DFT results

LDA gives carbon disulfide (CS2) (No. 136) (external pressure of 0.5 GPa) (remark: doubtful) a hole effective mass (harmonic mean over directions) of 0.810 mₑ.
HSE06 gives SnAuCu (No. 139) (uniaxial strain ε = +1.2% along [100]) a calculated band gap of 0.00 eV.
PBEsol predicts that PtBaTeS6 (No. 149) has a volume of 25.8 A^3/atom.
MS0 predicts that Hf7Mo (P4/mmm) has a calculated band gap of 0.00 eV.
r2SCAN gives Zr3PtNiCuAl3 (P-6) a volume of 16.7 A^3/atom.
HSE06 predicts that Ag3NiIr2 (No. 12) has a ΔEf of 0.42 eV per atom.
r2SCAN predicts that Mg4SiGe3P2As6 (No. 1) (uniaxial strain ε = -0.75% along [001]) (remark: doubtful) has a me* of 0.69 mₑ.
r2SCAN gives In2Sr3O6 (No. 139) (+1.5% equibiaxial strain in (001), other strain components zero) a ⟨dNN⟩ of 2.201 Å, a shortest O–X distance (X in the first shell) of 2.069 Å and a longest O bond length in the first coordination shell of 2.130 Å.
r2SCAN+rVV10 predicts that PtSn2VSe8 (No. 156) (uniaxial strain ε = +0.8% along [0001]) has a volume of 23.7 A^3/atom.
GW (G₀W₀@PBE) predicts that GeSiO4 (I41md) (+3% biaxial strain in the (001) plane, other dimensions held) has a calculated minimum direct band gap of 4.950 eV.
HSE06 predicts that SrSnS2 (Pmc21) (remark: doubtful: it includes the strain energy of another functional's geometry) has a ΔEf of -1.37 eV per atom.
PBEsol+SOC gives PbSnFe10 (No. 12) a DOS within ~0.4 eV of EF of 0.849 states/eV per atom, a maximum site-projected spin moment of 2.604 μ_B and a largest magnitude of the atomic orbital moment μL of 0.082 μ_B.